Simulation summary

DFT-PBE predicts that PtPdSi₂ (Pmc2₁) has a lattice constant a of 3.554 Å, a lattice constant b of 6.093 Å, a lattice constant c of 5.642 Å, a density of 9.725 g/cm³, a mean distance to the nearest neighbour of 2.451 Å and a mean distance from Si to its 8 nearest neighbours of 2.616 Å.
r2SCAN+D3(BJ) predicts that a sheet of PbHgTe2 (two layers, parallel, Te over a hollow) has a lattice constant a of 4.556 Å, a mean distance to the nearest neighbour of 2.890 Å, a height between the outermost atoms of 13.87 Å and a spacing of the two layers' centres of 8.524 Å.
PBE+D3(BJ) predicts that a sheet of MoSe2 (two layers, turned 180°, Se over a hollow) has a lattice constant a of 3.284 Å, a mean distance to the nearest neighbour of 2.529 Å, a height between the outermost atoms of 9.788 Å and a spacing of the two layers' centres of 6.437 Å.
rev-vdW-DF2 gives a sheet of WSe2 (two layers, parallel, Se over W) a lattice constant a of 3.301 Å, a mean distance to the nearest neighbour of 2.543 Å, a height between the outermost atoms of 9.950 Å and a spacing of the two layers' centres of 6.584 Å.
PBE+D3(BJ) gives a sheet of MoSTe (untwisted bilayer, S facing a hollow of the other layer) a lattice constant a of 3.320 Å, a mean distance to the nearest neighbour of 2.516 Å, a height between the outermost atoms of 9.868 Å and a spacing of the two layers' centres of 6.482 Å.
DFT-PBE predicts that CoNiSi₄ (P4/mmm) has a lattice constant a of 3.806 Å, a lattice constant c of 5.386 Å, a density of 4.896 g/cm³, a mean distance to the nearest neighbour of 2.322 Å and a mean distance from Si to its 10 nearest neighbours of 2.547 Å.
DFT-r2SCAN predicts that Ru₂ZnGe (P4/mmm) has a lattice constant a of 2.995 Å, a lattice constant c of 6.026 Å, a density of 10.45 g/cm³, a mean distance to the nearest neighbour of 2.576 Å and a mean distance from Ge to its 8 nearest neighbours of 2.553 Å.
PBE+D3(BJ) gives a sheet of Ga2SeS (two layers, turned 180°, Se over Ga) a lattice constant a of 3.692 Å, a mean distance to the nearest neighbour of 2.419 Å, a height between the outermost atoms of 12.63 Å and a spacing of the two layers' centres of 7.879 Å.
DFT-PBEsol predicts that ordered Cd₀.₅Zn₀.₅Te (P3m1) has a lattice constant a of 4.410 Å, a lattice constant c of 7.302 Å, a density of 5.846 g/cm³, a mean distance to the nearest neighbour of 2.673 Å and a mean distance from Cd to its 4 nearest neighbours of 2.771 Å.
DFT-PBE gives rock-salt ZrN (Fm-3m) a lattice constant a of 4.595 Å, a density of 7.206 g/cm³, a mean distance to the nearest neighbour of 2.297 Å and a mean distance from Zr to its 6 nearest neighbours of 2.297 Å. When it is measured, a = 4.56 Å (cubic, 298 K) and the density is 7.32 g/cm³ (theoretical density).
DFT-PBEsol gives FePt₂Ni (Pmmm) a lattice constant a of 2.676 Å, a lattice constant b of 3.639 Å, a lattice constant c of 5.384 Å, a density of 15.98 g/cm³, a mean distance to the nearest neighbour of 2.627 Å and a mean distance from Fe to its 12 nearest neighbours of 2.651 Å. In experiments on FePt2Ni (ferronickelplatinum, P4/mmm), the density is 15.39 g/cm³.
DFT-r2SCAN gives cubic Ag₂O (Pn3̄m) a lattice constant a of 4.754 Å, a density of 7.164 g/cm³, a mean distance to the nearest neighbour of 2.058 Å and a mean distance from Ag to its 2 nearest neighbours of 2.058 Å. In the lab, it shows a = 4.7 Å (diffraction) and a density of 7200 kg/m³, or 7.2 g/cm³.